Calculated properties

Crystal	Case	Method	Remark	Result
isolated neutral Be–Mg atom pair	lowest-energy state found, with respect to the isolated atoms	scalar-relativistic ωB97M-V	not checked against measurements	potential energy of interaction with the atoms 1.2 Å apart 12.63 eV; potential energy of interaction with the atoms 1.3 Å apart 10.02 eV; potential energy of interaction with the atoms 1.4 Å apart 8.009 eV; potential energy of interaction with the atoms 1.5 Å apart 6.455 eV; potential energy of interaction with the atoms 1.6 Å apart 5.036 eV; potential energy of interaction with the atoms 1.8 Å apart 3.129 eV
isolated neutral K–Sb atom pair	lowest-energy state found, with respect to the isolated atoms	scalar-relativistic CCSD(T)	not checked against measurements	potential energy of interaction with the atoms 1.2 Å apart 80.71 eV; potential energy of interaction with the atoms 1.3 Å apart 55.63 eV; potential energy of interaction with the atoms 1.4 Å apart 38.31 eV; potential energy of interaction with the atoms 1.5 Å apart 26.48 eV; potential energy of interaction with the atoms 1.6 Å apart 18.43 eV; potential energy of interaction with the atoms 1.8 Å apart 9.191 eV
isolated neutral He–Sc atom pair	lowest-energy state found, with respect to the isolated atoms	scalar-relativistic MP2	not checked against measurements	potential energy of interaction with the atoms 0.6 Å apart 79.45 eV; potential energy of interaction with the atoms 0.7 Å apart 51.29 eV; potential energy of interaction with the atoms 0.8 Å apart 34.64 eV; potential energy of interaction with the atoms 0.9 Å apart 23.70 eV; potential energy of interaction with the atoms 1 Å apart 16.14 eV; potential energy of interaction with the atoms 1.1 Å apart 10.88 eV
isolated neutral Li–B atom pair	lowest-energy state found, with respect to the isolated atoms	scalar-relativistic MP2	not checked against measurements	potential energy of interaction with the atoms 1.2 Å apart 3.774 eV; potential energy of interaction with the atoms 1.3 Å apart 2.291 eV; potential energy of interaction with the atoms 1.4 Å apart 1.190 eV; potential energy of interaction with the atoms 1.5 Å apart 0.400 eV; potential energy of interaction with the atoms 1.6 Å apart -0.137 eV; potential energy of interaction with the atoms 1.8 Å apart -0.830 eV
isolated neutral Cr–Cu atom pair	lowest-energy state found, with respect to the isolated atoms	scalar-relativistic r2SCAN	not checked against measurements	potential energy of interaction with the atoms 2 Å apart -0.923 eV; potential energy of interaction with the atoms 2.2 Å apart -1.438 eV
isolated neutral Fe–Nb atom pair	lowest-energy state found, with respect to the isolated atoms	scalar-relativistic MP2	not checked against measurements; far from CCSD(T), as second order isn't enough	potential energy of interaction with the atoms 1.2 Å apart 23.50 eV; potential energy of interaction with the atoms 1.4 Å apart -1.771 eV; potential energy of interaction with the atoms 1.8 Å apart -5.012 eV
an isolated pair of neutral Co atoms	lowest electronic state found, relative to the separate atoms	scalar-relativistic ωB97M-V	not checked against measurements	potential energy of interaction with the atoms 0.6 Å apart 590.2 eV; potential energy of interaction with the atoms 0.7 Å apart 323.7 eV; potential energy of interaction with the atoms 0.8 Å apart 186.6 eV; potential energy of interaction with the atoms 0.9 Å apart 109.8 eV; potential energy of interaction with the atoms 1 Å apart 65.30 eV; potential energy of interaction with the atoms 1.1 Å apart 38.67 eV
pair of neutral Cs atoms in vacuum	lowest-energy state found, with respect to the isolated atoms	scalar-relativistic ωB97M-V	not checked against measurements	potential energy of interaction with the atoms 0.35 Å apart 10644.7 eV; potential energy of interaction with the atoms 0.4 Å apart 7375.2 eV; potential energy of interaction with the atoms 0.45 Å apart 5280.3 eV; potential energy of interaction with the atoms 0.5 Å apart 3845.6 eV; potential energy of interaction with the atoms 0.6 Å apart 2118.1 eV; potential energy of interaction with the atoms 0.7 Å apart 1296.1 eV
isolated neutral V–Cd atom pair	lowest-energy state found, with respect to the isolated atoms	scalar-relativistic MP2	not checked against measurements	potential energy of interaction with the atoms 0.3 Å apart 7292.1 eV; potential energy of interaction with the atoms 0.35 Å apart 4905.0 eV; potential energy of interaction with the atoms 0.4 Å apart 3429.5 eV; potential energy of interaction with the atoms 0.45 Å apart 2472.9 eV; potential energy of interaction with the atoms 0.5 Å apart 1833.8 eV; potential energy of interaction with the atoms 0.6 Å apart 1024.8 eV
isolated neutral He–Tc atom pair	lowest-energy state found, with respect to the isolated atoms	scalar-relativistic CCSD(T)	not checked against measurements	potential energy of interaction with the atoms 0.07 Å apart 10161.6 eV; potential energy of interaction with the atoms 0.1 Å apart 5925.2 eV; potential energy of interaction with the atoms 0.125 Å apart 4096.4 eV; potential energy of interaction with the atoms 0.15 Å apart 2967.2 eV; potential energy of interaction with the atoms 0.2 Å apart 1733.0 eV; potential energy of interaction with the atoms 0.25 Å apart 1125.8 eV
isolated neutral Cd–Cs atom pair	lowest-energy state found, with respect to the isolated atoms	scalar-relativistic LDA	not checked against measurements	potential energy of interaction with the atoms 0.8 Å apart 733.4 eV; potential energy of interaction with the atoms 0.9 Å apart 465.2 eV; potential energy of interaction with the atoms 1 Å apart 294.7 eV; potential energy of interaction with the atoms 1.1 Å apart 189.1 eV; potential energy of interaction with the atoms 1.2 Å apart 124.0 eV; potential energy of interaction with the atoms 1.3 Å apart 83.10 eV
isolated neutral Li–Cs atom pair	lowest-energy state found, with respect to the isolated atoms	scalar-relativistic Hartree-Fock	not checked against measurements	potential energy of interaction with the atoms 1.4 Å apart 14.84 eV; potential energy of interaction with the atoms 1.5 Å apart 11.00 eV; potential energy of interaction with the atoms 1.6 Å apart 8.231 eV; potential energy of interaction with the atoms 1.8 Å apart 4.811 eV; potential energy of interaction with the atoms 2 Å apart 3.040 eV; potential energy of interaction with the atoms 2.2 Å apart 2.084 eV
isolated neutral B–Sb atom pair	lowest-energy state found, with respect to the isolated atoms	scalar-relativistic CCSD(T)	not checked against measurements	potential energy of interaction with the atoms 0.4 Å apart 1016.7 eV; potential energy of interaction with the atoms 0.45 Å apart 754.5 eV; potential energy of interaction with the atoms 0.5 Å apart 568.3 eV; potential energy of interaction with the atoms 0.6 Å apart 326.5 eV; potential energy of interaction with the atoms 0.7 Å apart 192.2 eV; potential energy of interaction with the atoms 0.8 Å apart 117.4 eV
isolated neutral Kr–Ba atom pair	lowest-energy state found, with respect to the isolated atoms	scalar-relativistic Hartree-Fock	not checked against measurements	potential energy of interaction with the atoms 0.8 Å apart 613.0 eV; potential energy of interaction with the atoms 0.9 Å apart 396.9 eV; potential energy of interaction with the atoms 1 Å apart 270.4 eV; potential energy of interaction with the atoms 1.1 Å apart 190.0 eV; potential energy of interaction with the atoms 1.2 Å apart 135.8 eV; potential energy of interaction with the atoms 1.3 Å apart 97.92 eV
an isolated pair of neutral Fe and Re atoms	lowest electronic state found, relative to the separate atoms	scalar-relativistic MP2	not checked against measurements	potential energy of interaction with the atoms 0.3 Å apart 10659.7 eV; potential energy of interaction with the atoms 0.35 Å apart 7059.0 eV
isolated neutral B–Fe atom pair	lowest-energy state found, with respect to the isolated atoms	scalar-relativistic MP2	not checked against measurements	potential energy of interaction with the atoms 0.8 Å apart 46.90 eV; potential energy of interaction with the atoms 0.9 Å apart 25.17 eV; potential energy of interaction with the atoms 1.2 Å apart 2.957 eV; potential energy of interaction with the atoms 1.5 Å apart -0.081 eV
isolated neutral Br–Zr atom pair	lowest-energy state found, with respect to the isolated atoms	scalar-relativistic r2SCAN	not checked against measurements; r2SCAN's free Zr atom has a configuration that isn't the lowest in CCSD(T)	potential energy of interaction with the atoms 1.6 Å apart 13.27 eV; potential energy of interaction with the atoms 1.8 Å apart 3.022 eV; potential energy of interaction with the atoms 2 Å apart -1.670 eV; potential energy of interaction with the atoms 2.2 Å apart -3.595 eV
isolated neutral Hf–Ta atom pair	lowest-energy state found, with respect to the isolated atoms	scalar-relativistic LDA	not checked against measurements	potential energy of interaction with the atoms 0.4 Å apart 9967.7 eV; potential energy of interaction with the atoms 0.45 Å apart 6935.3 eV; potential energy of interaction with the atoms 0.5 Å apart 4885.2 eV; potential energy of interaction with the atoms 0.6 Å apart 2488.3 eV; potential energy of interaction with the atoms 0.7 Å apart 1325.0 eV; potential energy of interaction with the atoms 0.8 Å apart 743.2 eV
an isolated pair of neutral Si and La atoms	lowest electronic state found, relative to the separate atoms	scalar-relativistic PBE0	not checked against measurements	potential energy of interaction with the atoms 0.6 Å apart 822.6 eV; potential energy of interaction with the atoms 0.7 Å apart 494.2 eV; potential energy of interaction with the atoms 0.8 Å apart 311.7 eV; potential energy of interaction with the atoms 0.9 Å apart 209.1 eV; potential energy of interaction with the atoms 1 Å apart 146.5 eV; potential energy of interaction with the atoms 1.1 Å apart 102.2 eV
isolated neutral Li–K atom pair	lowest-energy state found, with respect to the isolated atoms	scalar-relativistic CCSD(T)	not checked against measurements	potential energy of interaction with the atoms 2 Å apart 0.923 eV; potential energy of interaction with the atoms 2.2 Å apart 0.350 eV; potential energy of interaction with the atoms 2.4 Å apart -0.075 eV; potential energy of interaction with the atoms 2.6 Å apart -0.382 eV; potential energy of interaction with the atoms 2.8 Å apart -0.587 eV
isolated neutral Ne–Zn atom pair	lowest-energy state found, with respect to the isolated atoms	scalar-relativistic r2SCAN	not checked against measurements	potential energy of interaction with the atoms 1 Å apart 47.82 eV; potential energy of interaction with the atoms 1.1 Å apart 29.18 eV; potential energy of interaction with the atoms 1.2 Å apart 18.07 eV; potential energy of interaction with the atoms 1.3 Å apart 11.43 eV; potential energy of interaction with the atoms 1.4 Å apart 7.411 eV; potential energy of interaction with the atoms 1.5 Å apart 4.936 eV
isolated neutral Nb–Lu atom pair	lowest-energy state found, with respect to the isolated atoms	scalar-relativistic CCSD(T)	not checked against measurements	potential energy of interaction with the atoms 1.2 Å apart 81.27 eV; potential energy of interaction with the atoms 1.3 Å apart 51.27 eV; potential energy of interaction with the atoms 1.4 Å apart 31.78 eV; potential energy of interaction with the atoms 1.5 Å apart 19.05 eV; potential energy of interaction with the atoms 1.6 Å apart 10.94 eV; potential energy of interaction with the atoms 2 Å apart -0.369 eV
isolated neutral Sc–Nb atom pair	lowest-energy state found, with respect to the isolated atoms	scalar-relativistic ωB97M-V	not checked against measurements	potential energy of interaction with the atoms 0.6 Å apart 861.4 eV; potential energy of interaction with the atoms 0.7 Å apart 517.5 eV; potential energy of interaction with the atoms 0.8 Å apart 309.3 eV; potential energy of interaction with the atoms 0.9 Å apart 186.8 eV; potential energy of interaction with the atoms 1 Å apart 117.5 eV; potential energy of interaction with the atoms 1.1 Å apart 73.92 eV
an isolated pair of neutral Ne and I atoms	lowest electronic state found, relative to the separate atoms	scalar-relativistic Hartree-Fock	not checked against measurements	potential energy of interaction with the atoms 0.5 Å apart 1036.0 eV; potential energy of interaction with the atoms 0.6 Å apart 599.7 eV; potential energy of interaction with the atoms 0.7 Å apart 372.7 eV; potential energy of interaction with the atoms 0.8 Å apart 237.9 eV; potential energy of interaction with the atoms 0.9 Å apart 148.7 eV; potential energy of interaction with the atoms 1 Å apart 92.85 eV
isolated neutral Ar–Ca atom pair	lowest-energy state found, with respect to the isolated atoms	scalar-relativistic LDA	not checked against measurements	potential energy of interaction with the atoms 0.2 Å apart 7080.7 eV; potential energy of interaction with the atoms 0.25 Å apart 4548.3 eV; potential energy of interaction with the atoms 0.3 Å apart 3059.2 eV; potential energy of interaction with the atoms 0.35 Å apart 2097.7 eV; potential energy of interaction with the atoms 0.4 Å apart 1490.9 eV; potential energy of interaction with the atoms 0.45 Å apart 1096.5 eV
an isolated pair of neutral Pd and Tl atoms	lowest electronic state found, relative to the separate atoms	scalar-relativistic r2SCAN	not checked against measurements	potential energy of interaction with the atoms 0.9 Å apart 484.6 eV; potential energy of interaction with the atoms 1 Å apart 307.7 eV
isolated neutral Ni–As atom pair	lowest-energy state found, with respect to the isolated atoms	scalar-relativistic LDA	not checked against measurements	potential energy of interaction with the atoms 1.2 Å apart 31.80 eV; potential energy of interaction with the atoms 1.3 Å apart 17.87 eV; potential energy of interaction with the atoms 1.4 Å apart 9.038 eV; potential energy of interaction with the atoms 1.5 Å apart 3.521 eV; potential energy of interaction with the atoms 1.6 Å apart 0.111 eV; potential energy of interaction with the atoms 1.8 Å apart -3.088 eV
isolated neutral Ge–In atom pair	lowest-energy state found, with respect to the isolated atoms	scalar-relativistic ωB97M-V	not checked against measurements	potential energy of interaction with the atoms 2.4 Å apart -1.729 eV
an isolated pair of neutral Ni and Y atoms	lowest electronic state found, relative to the separate atoms	scalar-relativistic CCSD(T)	not checked against measurements; less sure, as one determinant describes the pair poorly	potential energy of interaction with the atoms 1 Å apart 103.0 eV; potential energy of interaction with the atoms 1.1 Å apart 62.09 eV; potential energy of interaction with the atoms 1.2 Å apart 37.06 eV
isolated neutral Mg–Hg atom pair	lowest-energy state found, with respect to the isolated atoms	scalar-relativistic r2SCAN	not checked against measurements	potential energy of interaction with the atoms 0.6 Å apart 800.4 eV; potential energy of interaction with the atoms 0.7 Å apart 476.4 eV; potential energy of interaction with the atoms 0.8 Å apart 298.2 eV; potential energy of interaction with the atoms 0.9 Å apart 192.3 eV; potential energy of interaction with the atoms 1 Å apart 124.7 eV; potential energy of interaction with the atoms 1.1 Å apart 81.70 eV
isolated neutral Pd–Xe atom pair	lowest-energy state found, with respect to the isolated atoms	scalar-relativistic ωB97M-V	not checked against measurements	potential energy of interaction with the atoms 2.4 Å apart -0.196 eV
an isolated pair of neutral Cu and La atoms	lowest electronic state found, relative to the separate atoms	scalar-relativistic LDA	not checked against measurements	potential energy of interaction with the atoms 0.3 Å apart 9694.1 eV; potential energy of interaction with the atoms 0.35 Å apart 6517.1 eV; potential energy of interaction with the atoms 0.4 Å apart 4544.3 eV; potential energy of interaction with the atoms 0.45 Å apart 3180.2 eV; potential energy of interaction with the atoms 0.5 Å apart 2272.4 eV; potential energy of interaction with the atoms 0.6 Å apart 1249.3 eV